Computed values

[harmonic transition-state theory on rev-vdW-DF2] the reaction CH3CH* + O* → CH3C* + OH* on Mo(321) (remark: this method missed its lab check on barriers): base-10 logarithm of the per-site forward rate constant in s⁻¹ at 200 °C and unit coverages = 3.6, base-10 logarithm of the per-site forward rate constant in s⁻¹ at 300 °C and unit coverages = 5.2, base-10 logarithm of the per-site forward rate constant in s⁻¹ at 400 °C and unit coverages = 6.3, log10 of the reverse rate constant in s⁻¹ at 300 °C, per site at unit coverages = 5.0
[harmonic transition-state theory on optB88-vdW//rev-vdW-DF2] dissociation step *RuO(CH3)F3 → *RuOF3 + *CH3 on the (0001) facet of Ru (remark: the same calculation in rev-vdW-DF2 missed its lab check on barriers; further bonds break past the saddle): 200 °C forward rate constant, log10(k/s⁻¹) = 8.6, 300 °C forward rate constant, log10(k/s⁻¹) = 9.5, 400 °C forward rate constant, log10(k/s⁻¹) = 10.2, log10 of the reverse rate constant in s⁻¹ at 300 °C, per site at unit coverages = 5.0
[harmonic transition-state theory on rev-vdW-DF2] reaction Rh(acac)(CO)2* → Rh(CH3C(O)CHC(CH2)O)(CO)2* + H* on Rh(211), acac: acetylacetonate (remark: this method missed its lab check on barriers): 200 °C forward rate constant, log10(k/s⁻¹) = 8.1, 300 °C forward rate constant, log10(k/s⁻¹) = 8.8, 400 °C forward rate constant, log10(k/s⁻¹) = 9.3, log10 of the reverse rate constant in s⁻¹ at 300 °C, per site at unit coverages = 6.0, log10 of the reactive sticking probability at 300 °C = 0.0
[harmonic transition-state theory on r²SCAN+rVV10//rev-vdW-DF2] reaction of adsorbed NH with adsorbed O to form adsorbed OH and adsorbed N on iridium (211) (remark: the same calculation in rev-vdW-DF2 missed its lab check on barriers): base-10 logarithm of the per-site forward rate constant in s⁻¹ at 200 °C and unit coverages = 2.3, base-10 logarithm of the per-site forward rate constant in s⁻¹ at 300 °C and unit coverages = 4.0, base-10 logarithm of the per-site forward rate constant in s⁻¹ at 400 °C and unit coverages = 5.3, log10 of the reverse rate constant in s⁻¹ at 300 °C, per site at unit coverages = 4.8